crystal, symmetry, system, theory, result
orthorhombic Cd2 Se1 Te2 Zn1, #36, -, HSE, calculated band gap 1.69 eV
TaFe, R-3m, -, r²SCAN, magnetization μ_0M (r2SCAN) 0.00 T
ZrGa2-type TiAl2, -, (010) surface plane, r²SCAN, surface energy γ 1.70 J m-2
tetragonal Fe1 Ga2 Se4, #111, -, r²SCAN, net spin moment 0.00 Bohr magnetons per atom